Computed values

When N$_4$TaZr$_4$(001) surface (I4/m) (4.6 Å thick film) is calculated with PBEsol, the density of states within about 0.2 eV of the Fermi level is 0.473 states/eV per atom.

We ran HISS on NbSb$_4$V(010) surface (Cm) (5.4 Å thick film) and found that its work function is 4.47 eV.

We ran BEEF-vdW on neutral antisite Ni on the Ti sublattice in NiSi$_4$Ti (C2/m) (36-site supercell) and found that its density of states within about 0.4 eV of the Fermi level is 0.377 states/eV per atom.

When BaGaSb$_3$Sn(010) surface (P2$_1$/m) (6.7 Å thick film) is calculated with PBEsol, the mean distance to the nearest neighbour is 2.864 Å, the distance between the film's outermost nuclei is 6.614 Å and the shortest distance between two atoms is 2.603 Å.